| crystal | case | functional | remark | reaction energy ΔEr (product relative to isolated reactants) [eV] |
|---|---|---|---|---|
| (2×1) Si(100) with one hydrogen atom chemisorbed on each atom of the surface dimers | etch step (*Si)2(*SiH)SiH + HCl(g) → (*Si)2SiHCl + *SiH2 (HCl breaking the Si-Si dimer bond; doped with P; P in place of a subsurface Si, two bonds from the site), 1.18 nm² surface cell | HSE06-D3(BJ)//r2SCAN+rVV10 | not checked against measurements; a state is metallic, and so sensitive to the k-mesh; for very heavy doping, and the dopant's effect is uncertain by about 0.1 eV; its electronic state is in doubt | -0.75 |